Computed values

FeScSbO6 (P-31c) / PBE / largest site-resolved magnetic moment 1.54 μB / saturation magnetic polarisation J$_s$ 0.23 T / magnitude of the spin polarisation P at the Fermi energy 100 % / ferromagnetic stabilization energy relative to the lowest competing magnetic order 2 meV per magnetic atom
K3CuCl5 (C2/c) / r2SCAN+rVV10 (remark: the magnetic order is undecided) / largest site-resolved magnetic moment 0.57 μB / saturation magnetic polarisation J$_s$ 0.05 T / ferromagnetic stabilization energy relative to the lowest competing magnetic order 0.0 meV per magnetic atom
monoclinic Fe$_2$KLiO$_4$ (Pc, no. 7) / r2SCAN / largest site-resolved magnetic moment 3.49 μB / saturation magnetic polarisation J$_s$ 0.00 T / ferromagnetic stabilization energy relative to the lowest competing magnetic order -434 meV per magnetic atom
monoclinic F$_6$K$_2$MnPd (P2$_1$/c, no. 14) / HSE06 / largest site-resolved magnetic moment 4.19 μB / saturation magnetic polarisation J$_s$ 0.23 T / ferromagnetic stabilization energy relative to the lowest competing magnetic order 40 meV per magnetic atom